Calculated properties

When the reaction Mo(cht)(CO)3 → Mo(cht)(CO)2* + CO (Mo(cht)(CO)3 = tricarbonyl(cycloheptatriene)molybdenum) at a full inhibitor layer of bis(dimethylamino)dimethylsilane (bound by SiMe2(NMe2)2 + H* → SiC4H12N* + C2H7N; 2.1 per nm²) on a-SiO₂ (4.1 OH/nm²) (cell footprint 1.45 nm², gas pressure set to 10 Pa) is calculated with transition-state theory on HSE06-D3(BJ)//r²SCAN+rVV10 (remark: not checked against measurements; an unconfirmed saddle; one patch of a glass that a learned potential made; other bonds change too; the slab has a lower form; with estimated vibrations), the lg(k/s⁻¹) for the reaction starting from the adsorbed state, 250 °C is -10.2.
When interstitial H in amorphous InGaZnO4 of low density (5.53 g/cm³) (mean over samples) is calculated with HISS + transition-state theory with r²SCAN prefactors (remark: a learned potential made the glass; the activation energy is too high, to judge by measurements), the activation energy E_a for diffusion of the defect with charge +1 between 100 and 400 °C is 1.40 eV.